Relaxed structures from a DFT study of interstitial He at the basal ⟨a⟩ edge dislocation in Co (P63/mmc)

They can include metastable forms and reference structures, such as a clean host or a free molecule. Learned potentials proposed many of the starting structures, and made any amorphous part.

The defect in the dipole's cell (Co744He, net moment 1234.5 μB), relaxed in RPBE with the first 506 atoms held:
745
Lattice="39.1538 0 0 0.0682 24.4975 2.1788 0 0 8.7151" pbc="T T T"
Co 9.427 5.296 0.511
Co 12.111 5.293 0.528
Co 4.012 5.225 0.642
Co 6.728 5.303 0.561
Co 14.832 5.261 0.603
Co 19.924 0.987 0.742
Co 17.309 1.12 0.718
Co 4.181 1.202 0.7
Co 14.694 1.227 0.691
Co 6.795 1.272 0.68
Co 9.428 1.291 0.673
Co 12.07 1.279 0.676
Co 25.227 4.828 0.71
Co 27.77 4.785 0.712
Co 30.311 4.782 0.713
Co 32.853 4.818 0.712
Co 22.678 4.904 0.705
Co 35.397 4.888 0.71
Co 20.113 5.01 0.694
Co 37.952 4.985 0.704
Co 1.378 5.101 0.686
Co 17.511 5.135 0.667
Co 25.126 0.775 0.777
Co 22.529 0.862 0.76
Co 5.88 9.446 0.857
Co 10.704 9.447 0.927
Co 8.297 9.457 0.914
Co 13.114 9.45 0.887
Co 8.098 3.301 1.234
Co 10.758 3.294 1.22
Co 2.815 3.167 1.345
Co 16.056 3.208 1.316
Co 5.452 3.277 1.287
Co 13.414 3.287 1.257
Co 24.245 15.09 1.342
Co 23.881 2.838 1.432
Co 26.457 2.773 1.443
Co 21.295 2.939 1.408
Co 0.197 3.033 1.391
Co 18.688 3.068 1.37
Co 26.546 6.84 1.409
Co 29.05 6.818 1.407
Co 31.555 6.834 1.409
Co 24.046 6.899 1.417
Co 34.058 6.886 1.416
Co 21.556 6.989 1.432
Co 36.555 6.968 1.428
Co 39.034 7.077 1.449
Co 26.615 10.937 1.364
Co 24.162 10.996 1.392
Co 21.711 11.099 1.433
Co 21.816 15.221 1.413
Co 19.091 7.109 1.463
Co 2.326 7.209 1.496
Co 16.668 7.256 1.538
Co 19.27 11.233 1.478
Co 2.159 11.333 1.507
Co 16.831 11.371 1.524
Co 19.377 15.364 1.459
Co 4.541 15.55 1.504
Co 16.923 15.485 1.489
Co 7.018 15.61 1.521
Co 9.498 15.634 1.53
Co 11.977 15.621 1.527
Co 14.454 15.571 1.511
Co 4.726 7.351 1.606
Co 4.603 11.448 1.552
Co 7.053 11.51 1.598
Co 9.497 11.519 1.625
Co 11.937 11.513 1.614
Co 14.385 11.471 1.573
Co 7.105 7.394 1.748
Co 14.284 7.38 1.679
Co 9.499 7.357 1.81
Co 11.901 7.366 1.789
Co 8.084 5.301 2.708
Co 10.768 5.293 2.689
Co 13.466 5.29 2.739
Co 2.685 5.163 2.847
Co 16.184 5.202 2.819
Co 5.364 5.279 2.782
Co 24.104 8.946 2.848
Co 26.58 8.887 2.831
Co 29.059 8.865 2.824
Co 31.539 8.88 2.83
Co 34.017 8.931 2.846
Co 24.179 13.047 2.793
Co 21.736 13.16 2.842
Co 21.909 17.282 2.842
Co 23.828 0.813 2.948
Co 21.228 0.921 2.93
Co 2.875 1.147 2.892
Co 18.617 1.054 2.909
Co 5.487 1.244 2.867
Co 16.001 1.18 2.883
Co 8.109 1.286 2.854
Co 10.75 1.288 2.852
Co 13.384 1.26 2.861
Co 26.499 4.802 2.89
Co 29.041 4.779 2.891
Co 31.582 4.795 2.891
Co 34.124 4.849 2.89
Co 23.953 4.862 2.887
Co 36.673 4.933 2.886
Co 0.084 5.042 2.875
Co 21.398 4.954 2.88
Co 18.818 5.07 2.862
Co 21.639 9.041 2.872
Co 36.488 9.019 2.867
Co 38.945 9.135 2.894
Co 19.189 9.169 2.905
Co 2.234 9.27 2.934
Co 19.297 13.301 2.887
Co 16.854 13.429 2.932
Co 19.474 17.422 2.902
Co 17 17.535 2.927
Co 4.494 17.596 2.936
Co 14.507 17.618 2.94
Co 6.996 17.656 2.944
Co 9.501 17.681 2.947
Co 12.005 17.668 2.946
Co 17.234 21.588 2.938
Co 4.356 21.657 2.92
Co 6.929 21.723 2.91
Co 12.077 21.736 2.91
Co 14.652 21.68 2.919
Co 9.502 21.751 2.907
Co 16.754 9.315 2.956
Co 4.665 9.403 2.997
Co 14.325 9.43 3.032
Co 4.591 13.5 2.958
Co 14.402 13.522 2.971
Co 7.047 13.562 2.987
Co 9.499 13.581 2.998
Co 11.949 13.57 2.994
Co 22.46 21.324 3.022
Co 19.834 21.465 2.972
Co 9.501 9.449 3.107
Co 7.091 9.462 3.068
Co 11.908 9.45 3.091
Co 6.774 3.299 3.437
Co 9.428 3.297 3.399
Co 12.088 3.293 3.412
Co 1.503 3.099 3.549
Co 17.375 3.14 3.523
Co 4.133 3.23 3.496
Co 14.736 3.26 3.465
Co 25.169 2.801 3.617
Co 22.59 2.884 3.6
Co 19.995 3.001 3.57
Co 27.798 6.824 3.586
Co 30.302 6.821 3.586
Co 22.799 6.94 3.602
Co 25.295 6.865 3.591
Co 32.807 6.855 3.591
Co 35.308 6.923 3.6
Co 20.319 7.046 3.622
Co 37.798 7.02 3.615
Co 1.109 7.141 3.646
Co 22.936 11.042 3.591
Co 25.389 10.961 3.555
Co 20.49 11.164 3.634
Co 23.031 15.149 3.56
Co 20.598 15.294 3.617
Co 15.861 19.616 3.647
Co 5.689 19.667 3.643
Co 8.231 19.712 3.642
Co 10.772 19.718 3.642
Co 13.314 19.685 3.644
Co 21.213 23.411 3.63
Co 18.601 23.545 3.607
Co 5.606 23.722 3.579
Co 13.402 23.739 3.573
Co 15.998 23.662 3.589
Co 8.2 23.768 3.565
Co 10.802 23.773 3.561
Co 17.873 7.18 3.671
Co 3.531 7.281 3.721
Co 0.939 11.266 3.665
Co 18.051 11.304 3.68
Co 3.38 11.396 3.708
Co 15.61 11.429 3.727
Co 18.152 15.428 3.654
Co 15.69 15.533 3.68
Co 5.779 15.585 3.692
Co 8.258 15.627 3.706
Co 10.738 15.632 3.709
Co 13.216 15.601 3.699
Co 21.01 19.397 3.677
Co 18.421 19.517 3.656
Co 23.829 23.294 3.657
Co 15.473 7.331 3.782
Co 5.828 11.487 3.755
Co 8.277 11.519 3.794
Co 10.717 11.517 3.803
Co 13.16 11.499 3.775
Co 5.916 7.396 3.861
Co 13.095 7.382 3.925
Co 8.299 7.373 3.97
Co 10.701 7.354 3.988
Co 6.728 5.302 4.919
Co 9.427 5.296 4.868
Co 12.111 5.294 4.886
Co 25.404 13.011 4.948
Co 14.694 1.227 5.049
Co 6.795 1.272 5.037
Co 9.428 1.291 5.031
Co 12.07 1.279 5.034
Co 1.378 5.101 5.043
Co 17.511 5.135 5.024
Co 4.011 5.226 4.999
Co 14.831 5.261 4.96
Co 25.342 8.911 5.017
Co 27.82 8.871 5.004
Co 30.299 8.868 5.004
Co 32.779 8.901 5.016
Co 22.87 8.989 5.038
Co 35.254 8.971 5.035
Co 22.956 13.097 4.997
Co 20.517 13.23 5.044
Co 23.109 17.205 4.966
Co 25.126 0.775 5.135
Co 22.529 0.862 5.118
Co 19.924 0.987 5.099
Co 17.309 1.12 5.075
Co 4.181 1.202 5.058
Co 25.227 4.828 5.067
Co 27.77 4.785 5.07
Co 30.311 4.782 5.07
Co 32.853 4.818 5.07
Co 22.678 4.904 5.063
Co 35.397 4.888 5.068
Co 20.113 5.01 5.052
Co 37.952 4.985 5.061
Co 20.412 9.102 5.065
Co 37.719 9.074 5.058
Co 1.014 9.201 5.09
Co 17.97 9.241 5.106
Co 3.45 9.34 5.14
Co 18.077 13.368 5.088
Co 3.363 13.453 5.117
Co 15.628 13.481 5.131
Co 20.697 17.355 5.057
Co 18.241 17.482 5.096
Co 5.744 17.63 5.119
Co 13.257 17.647 5.123
Co 15.755 17.58 5.113
Co 8.248 17.673 5.125
Co 10.753 17.679 5.126
Co 18.531 21.53 5.132
Co 15.941 21.639 5.106
Co 5.642 21.695 5.093
Co 8.215 21.742 5.087
Co 10.789 21.749 5.087
Co 13.364 21.713 5.092
Co 5.88 9.446 5.214
Co 15.539 9.382 5.171
Co 13.114 9.45 5.245
Co 5.819 13.536 5.153
Co 8.274 13.576 5.174
Co 10.724 13.579 5.176
Co 13.175 13.552 5.164
Co 21.144 21.395 5.174
Co 10.704 9.447 5.285
Co 8.297 9.457 5.272
Co 5.452 3.278 5.645
Co 8.099 3.301 5.591
Co 10.759 3.294 5.577
Co 13.414 3.287 5.615
Co 0.197 3.033 5.748
Co 18.688 3.068 5.727
Co 2.815 3.167 5.703
Co 16.056 3.208 5.674
Co 26.615 10.937 5.722
Co 24.162 10.996 5.749
Co 24.245 15.089 5.7
Co 6.902 23.75 5.75
Co 9.5 23.775 5.739
Co 12.103 23.761 5.744
Co 23.881 2.838 5.789
Co 26.457 2.773 5.801
Co 21.295 2.939 5.766
Co 26.546 6.84 5.767
Co 29.05 6.818 5.765
Co 31.555 6.834 5.767
Co 24.046 6.899 5.774
Co 34.058 6.886 5.774
Co 21.556 6.989 5.789
Co 36.555 6.968 5.786
Co 19.091 7.109 5.82
Co 39.034 7.077 5.806
Co 21.711 11.099 5.791
Co 19.27 11.233 5.835
Co 21.816 15.221 5.771
Co 19.377 15.364 5.816
Co 16.923 15.485 5.847
Co 19.71 19.459 5.843
Co 4.416 19.633 5.823
Co 17.138 19.57 5.829
Co 6.96 19.694 5.821
Co 9.501 19.72 5.82
Co 12.043 19.706 5.822
Co 14.587 19.655 5.824
Co 22.522 23.348 5.822
Co 19.906 23.478 5.797
Co 17.298 23.608 5.777
Co 4.309 23.683 5.766
Co 14.7 23.706 5.76
Co 2.326 7.209 5.854
Co 16.668 7.256 5.895
Co 2.159 11.333 5.865
Co 4.603 11.448 5.91
Co 16.831 11.371 5.882
Co 14.385 11.471 5.93
Co 4.541 15.55 5.861
Co 7.018 15.61 5.879
Co 9.498 15.634 5.888
Co 11.977 15.621 5.884
Co 14.454 15.571 5.869
Co 22.325 19.331 5.877
Co 4.726 7.352 5.964
Co 14.284 7.38 6.036
Co 7.053 11.51 5.956
Co 9.497 11.519 5.982
Co 11.937 11.513 5.972
Co 7.105 7.393 6.106
Co 11.901 7.366 6.147
Co 9.498 7.357 6.167
Co 10.768 5.293 7.047
Co 5.364 5.28 7.14
Co 8.084 5.301 7.065
Co 13.467 5.29 7.097
Co 2.875 1.147 7.249
Co 5.487 1.244 7.225
Co 16.001 1.18 7.24
Co 8.109 1.286 7.211
Co 10.75 1.288 7.21
Co 13.385 1.26 7.218
Co 26.499 4.802 7.247
Co 29.041 4.779 7.249
Co 31.582 4.795 7.249
Co 34.124 4.849 7.248
Co 23.953 4.862 7.244
Co 36.673 4.933 7.244
Co 0.084 5.042 7.233
Co 21.398 4.954 7.237
Co 18.818 5.07 7.22
Co 2.685 5.163 7.205
Co 16.184 5.202 7.176
Co 24.104 8.946 7.205
Co 26.58 8.887 7.188
Co 29.059 8.865 7.181
Co 31.539 8.88 7.188
Co 34.017 8.931 7.204
Co 21.639 9.041 7.229
Co 36.488 9.019 7.225
Co 24.179 13.047 7.151
Co 21.736 13.16 7.199
Co 19.297 13.3 7.245
Co 21.909 17.282 7.2
Co 23.828 0.813 7.305
Co 21.228 0.921 7.288
Co 18.617 1.054 7.266
Co 38.945 9.135 7.252
Co 19.189 9.169 7.262
Co 2.234 9.27 7.291
Co 16.754 9.314 7.314
Co 16.854 13.429 7.289
Co 4.591 13.5 7.315
Co 14.402 13.522 7.328
Co 7.047 13.562 7.345
Co 19.474 17.422 7.259
Co 17.001 17.535 7.285
Co 4.494 17.596 7.293
Co 14.507 17.618 7.297
Co 6.996 17.656 7.302
Co 9.501 17.681 7.305
Co 12.005 17.668 7.304
Co 19.834 21.465 7.33
Co 17.234 21.588 7.296
Co 4.356 21.658 7.278
Co 6.929 21.723 7.268
Co 12.077 21.736 7.267
Co 14.652 21.68 7.276
Co 9.502 21.751 7.265
Co 4.665 9.403 7.354
Co 14.325 9.43 7.389
Co 7.091 9.461 7.426
Co 11.908 9.45 7.449
Co 9.499 13.581 7.356
Co 11.949 13.57 7.351
Co 22.461 21.324 7.38
Co 9.501 9.449 7.464
Co 6.773 3.299 7.794
Co 9.428 3.296 7.756
Co 12.088 3.293 7.769
Co 14.736 3.26 7.823
Co 19.995 3.001 7.927
Co 1.503 3.099 7.906
Co 17.375 3.14 7.881
Co 4.133 3.23 7.853
Co 27.798 6.824 7.944
Co 30.302 6.821 7.944
Co 25.295 6.865 7.948
Co 32.807 6.855 7.948
Co 22.936 11.042 7.948
Co 25.389 10.961 7.912
Co 23.031 15.149 7.917
Co 5.605 23.722 7.937
Co 13.402 23.739 7.93
Co 15.998 23.662 7.947
Co 8.2 23.768 7.922
Co 10.802 23.773 7.919
Co 25.169 2.801 7.975
Co 22.59 2.884 7.958
Co 22.799 6.94 7.959
Co 35.308 6.923 7.958
Co 20.319 7.046 7.98
Co 37.798 7.02 7.973
Co 1.109 7.141 8.003
Co 17.873 7.18 8.028
Co 20.49 11.164 7.992
Co 0.939 11.266 8.022
Co 18.051 11.304 8.037
Co 20.598 15.294 7.975
Co 18.152 15.428 8.011
Co 15.69 15.532 8.037
Co 5.779 15.585 8.049
Co 21.01 19.397 8.035
Co 18.421 19.517 8.013
Co 15.861 19.616 8.005
Co 5.689 19.667 8
Co 8.231 19.712 7.999
Co 10.772 19.718 8
Co 13.314 19.685 8.001
Co 23.829 23.294 8.014
Co 21.214 23.411 7.987
Co 18.601 23.545 7.965
Co 3.531 7.281 8.078
Co 15.473 7.33 8.139
Co 3.38 11.396 8.066
Co 15.61 11.429 8.085
Co 5.828 11.487 8.112
Co 13.16 11.5 8.132
Co 8.258 15.627 8.063
Co 10.738 15.632 8.067
Co 13.216 15.601 8.056
Co 5.916 7.397 8.218
Co 8.276 11.519 8.152
Co 10.717 11.517 8.16
Co 8.298 7.372 8.327
Co 10.701 7.354 8.346
Co 13.095 7.382 8.282
Co 25.404 13.012 9.306
Co 23.109 17.205 9.323
Co 25.342 8.911 9.374
Co 27.82 8.871 9.362
Co 30.299 8.868 9.361
Co 32.779 8.901 9.373
Co 22.87 8.989 9.395
Co 35.254 8.971 9.392
Co 20.412 9.102 9.423
Co 37.719 9.074 9.416
Co 1.014 9.201 9.448
Co 22.956 13.097 9.354
Co 20.517 13.23 9.401
Co 18.077 13.368 9.446
Co 20.697 17.355 9.415
Co 5.642 21.695 9.45
Co 8.215 21.742 9.444
Co 10.789 21.749 9.444
Co 13.364 21.713 9.449
Co 17.97 9.241 9.464
Co 3.45 9.34 9.498
Co 15.539 9.382 9.529
Co 3.363 13.453 9.475
Co 5.819 13.536 9.511
Co 15.628 13.481 9.489
Co 8.274 13.576 9.531
Co 10.724 13.579 9.534
Co 13.175 13.551 9.521
Co 18.241 17.482 9.453
Co 5.744 17.63 9.477
Co 13.257 17.647 9.48
Co 15.755 17.58 9.471
Co 8.248 17.673 9.482
Co 10.753 17.679 9.484
Co 21.144 21.395 9.532
Co 18.531 21.53 9.49
Co 15.941 21.639 9.463
Co 17.298 23.608 10.134
Co 4.309 23.683 10.124
Co 6.902 23.75 10.108
Co 14.7 23.706 10.117
Co 9.5 23.776 10.097
Co 12.103 23.761 10.102
Co 22.325 19.33 10.234
Co 19.71 19.459 10.2
Co 4.416 19.632 10.18
Co 17.138 19.57 10.187
Co 6.96 19.694 10.178
Co 9.501 19.72 10.178
Co 12.043 19.706 10.179
Co 14.587 19.655 10.181
Co 22.522 23.348 10.18
Co 19.906 23.478 10.154
Co 38.119 0.964 0.742
Co 1.571 1.089 0.723
Co 27.716 0.741 0.79
Co 30.32 0.731 0.796
Co 32.921 0.756 0.782
Co 35.515 0.838 0.762
Co 29.03 2.751 1.448
Co 31.606 2.764 1.446
Co 34.177 2.818 1.439
Co 36.755 2.913 1.42
Co 29.066 10.918 1.359
Co 31.517 10.927 1.363
Co 33.973 10.977 1.385
Co 36.428 11.071 1.423
Co 36.341 15.191 1.396
Co 38.778 15.328 1.444
Co 38.873 11.198 1.465
Co 2.076 15.452 1.477
Co 26.684 17.116 2.605
Co 29.085 17.141 2.571
Co 31.511 17.15 2.607
Co 29.071 12.982 2.735
Co 31.509 12.975 2.748
Co 24.302 17.138 2.724
Co 33.873 17.076 2.705
Co 26.629 12.987 2.752
Co 33.967 13.016 2.788
Co 36.415 13.128 2.828
Co 36.273 17.246 2.811
Co 36.811 0.897 2.936
Co 0.264 1.023 2.914
Co 38.853 13.265 2.873
Co 2.141 13.395 2.916
Co 38.702 17.39 2.88
Co 2.013 17.504 2.912
Co 1.789 21.564 2.928
Co 29.019 0.731 2.977
Co 31.623 0.739 2.97
Co 26.42 0.752 2.965
Co 34.216 0.788 2.952
Co 35.765 21.362 2.993
Co 38.361 21.449 2.951
Co 25.084 21.227 3.069
Co 27.714 21.217 3.115
Co 30.349 21.249 3.118
Co 33.048 21.228 3.071
Co 27.873 15.043 3.448
Co 30.286 15.053 3.443
Co 27.841 10.923 3.538
Co 30.29 10.917 3.538
Co 32.697 15.015 3.473
Co 25.458 15.052 3.49
Co 35.13 15.108 3.545
Co 34.842 19.256 3.536
Co 27.742 2.759 3.625
Co 30.319 2.752 3.626
Co 32.892 2.786 3.623
Co 35.463 2.862 3.609
Co 38.05 2.971 3.585
Co 32.744 10.945 3.551
Co 35.202 11.017 3.583
Co 37.652 11.132 3.623
Co 37.561 15.261 3.603
Co 0.85 15.394 3.641
Co 37.249 19.368 3.646
Co 0.621 19.489 3.639
Co 3.153 19.591 3.642
Co 36.975 23.397 3.634
Co 0.421 23.519 3.609
Co 3.016 23.636 3.594
Co 3.308 15.504 3.67
Co 23.649 19.267 3.729
Co 26.432 23.237 3.681
Co 29.054 23.231 3.689
Co 31.71 23.216 3.679
Co 34.351 23.259 3.655
Co 26.322 19.202 3.809
Co 28.944 19.206 3.87
Co 31.365 19.211 3.867
He 33.363 19.07 4.352
Co 25.485 17.103 4.837
Co 27.86 17.12 4.759
Co 30.257 17.131 4.765
Co 27.85 12.978 4.918
Co 30.289 12.971 4.913
Co 32.737 12.985 4.947
Co 32.633 16.959 4.855
Co 35.066 17.133 4.936
Co 35.193 13.059 4.987
Co 37.632 13.197 5.03
Co 37.474 17.325 5.033
Co 27.718 0.736 5.149
Co 32.92 0.757 5.138
Co 35.513 0.837 5.12
Co 38.117 0.959 5.101
Co 1.571 1.088 5.081
Co 0.918 13.332 5.074
Co 0.773 17.452 5.077
Co 3.252 17.553 5.104
Co 0.491 21.501 5.118
Co 3.073 21.614 5.102
Co 30.321 0.73 5.153
Co 34.397 21.236 5.246
Co 23.773 21.264 5.224
Co 37.033 21.36 5.16
Co 26.405 21.206 5.274
Co 29.054 21.212 5.308
Co 31.722 21.207 5.288
Co 26.664 15.036 5.646
Co 29.072 15.04 5.62
Co 29.065 10.916 5.716
Co 31.516 10.926 5.723
Co 33.974 10.976 5.745
Co 31.474 15.015 5.651
Co 33.916 15.035 5.695
Co 29.031 2.751 5.804
Co 31.606 2.764 5.804
Co 34.177 2.819 5.796
Co 36.754 2.913 5.776
Co 36.43 11.069 5.783
Co 38.874 11.197 5.822
Co 36.344 15.187 5.761
Co 38.779 15.332 5.801
Co 2.076 15.453 5.835
Co 38.473 19.428 5.824
Co 1.879 19.542 5.82
Co 33.028 23.224 5.849
Co 25.129 23.257 5.849
Co 35.648 23.304 5.822
Co 38.264 23.446 5.796
Co 1.715 23.577 5.779
Co 35.859 19.282 5.853
Co 27.746 23.217 5.864
Co 30.386 23.215 5.862
Co 24.998 19.216 5.953
Co 27.673 19.197 6.035
Co 30.29 19.188 6.091
Co 32.815 19.177 6.244
Co 29.06 17.13 6.931
Co 26.669 17.109 6.965
Co 31.46 17.111 6.972
Co 33.875 17.103 7.031
Co 26.629 12.986 7.11
Co 29.072 12.978 7.093
Co 31.513 12.972 7.112
Co 24.297 17.135 7.083
Co 33.963 13.018 7.151
Co 36.41 13.129 7.189
Co 38.851 13.266 7.23
Co 36.257 17.252 7.18
Co 38.696 17.388 7.237
Co 29.017 0.731 7.331
Co 31.622 0.741 7.329
Co 26.418 0.753 7.32
Co 34.216 0.797 7.309
Co 36.817 0.899 7.288
Co 0.268 1.025 7.269
Co 2.141 13.395 7.274
Co 2.009 17.505 7.271
Co 38.347 21.44 7.31
Co 1.784 21.562 7.286
Co 25.089 21.223 7.429
Co 35.71 21.286 7.383
Co 27.726 21.207 7.474
Co 30.386 21.214 7.491
Co 33.048 21.23 7.483
Co 25.455 15.05 7.849
Co 27.868 15.038 7.807
Co 30.277 15.043 7.809
Co 32.695 15.041 7.839
Co 38.051 2.973 7.942
Co 27.841 10.922 7.896
Co 30.289 10.918 7.898
Co 32.745 10.947 7.911
Co 35.202 11.018 7.941
Co 35.125 15.121 7.908
Co 27.742 2.76 7.982
Co 30.317 2.753 7.984
Co 32.891 2.788 7.981
Co 35.465 2.863 7.967
Co 37.652 11.133 7.981
Co 37.559 15.261 7.959
Co 0.849 15.393 7.998
Co 3.307 15.504 8.027
Co 37.191 19.367 7.986
Co 0.605 19.487 7.995
Co 3.151 19.59 7.999
Co 26.437 23.232 8.036
Co 29.066 23.215 8.041
Co 31.706 23.223 8.039
Co 34.344 23.268 8.018
Co 36.959 23.384 7.98
Co 0.416 23.516 7.964
Co 3.014 23.635 7.951
Co 34.487 19.238 8.073
Co 23.65 19.266 8.086
Co 26.349 19.201 8.174
Co 29.001 19.201 8.237
Co 31.64 19.191 8.285
Co 27.87 17.125 9.114
Co 30.276 17.142 9.12
Co 25.488 17.105 9.195
Co 32.677 17.103 9.164
Co 27.852 12.979 9.277
Co 30.292 12.981 9.277
Co 32.736 12.999 9.306
Co 35.19 13.071 9.347
Co 35.054 17.184 9.303
Co 37.632 13.197 9.388
Co 0.918 13.332 9.431
Co 37.475 17.324 9.388
Co 0.772 17.45 9.434
Co 3.252 17.552 9.46
Co 37.054 21.381 9.506
Co 0.496 21.506 9.473
Co 3.074 21.615 9.458
Co 26.403 21.21 9.633
Co 34.392 21.228 9.606
Co 23.771 21.266 9.581
Co 29.042 21.219 9.662
Co 31.708 21.209 9.675
Co 26.665 15.04 10.003
Co 29.074 15.049 9.979
Co 31.484 15.053 9.997
Co 33.909 15.061 10.046
Co 35.915 19.305 10.139
Co 1.717 23.579 10.137
Co 38.488 19.43 10.169
Co 1.882 19.542 10.174
Co 27.746 23.225 10.22
Co 30.386 23.223 10.215
Co 33.034 23.234 10.202
Co 25.129 23.259 10.205
Co 35.657 23.33 10.168
Co 38.27 23.455 10.152
Co 24.996 19.219 10.304
Co 33.11 19.196 10.326
Co 27.683 19.204 10.381
Co 30.32 19.216 10.402
